DFT-r2SCAN run on RbNH₂SO₃ (Pbca) finished: r2SCAN Eg w/o SOC = 6.08 eV
DFT-r2SCAN run on SrYSe₂F (P4/nmm) finished: average partial charge on strontium by Bader partitioning = 1.64 e, average partial charge on yttrium by Bader partitioning = 1.94 e, average partial charge on selenium by Bader partitioning = -1.36 e, average partial charge on fluorine by Bader partitioning = -0.86 e
DFT-r2SCAN run on Pd₁₅Cu₄Au (P4/mmm) finished: avg. Im ε_inter for λ from 800 to 2500 nm = 36
r2SCAN+U run on KPuBr₅ (C2/c) finished: mean Bader atomic volume of potassium = 23.3 Å^3, mean Bader atomic volume of plutonium = 19.5 Å^3, mean Bader atomic volume of bromine = 42.4 Å^3